First-principles data

O at an interstitial site in amorphous InGaZnO₄ formed by cooling at 270 K/ps, at a site where it rests at charge 0 as a peroxide ion, with O bonded to Ga at 2.10 Å, In at 2.19 Å, Ga at 2.28 Å, and O bonded to In at 2.22 Å, In at 2.24 Å by DD-PBE0 (remark: a learned potential made the glass; not checked against measurements, and a related check on crystals missed; a single hole may be bound too weakly; one site in one model; includes a lasting rearrangement of the glass) -> transition level below conduction band (0/-1) 1.34 eV, transition level below conduction band (-1/-2) 1.80 eV, transition level above valence band (0/-1) 2.23 eV, transition level above valence band (-1/-2) 1.78 eV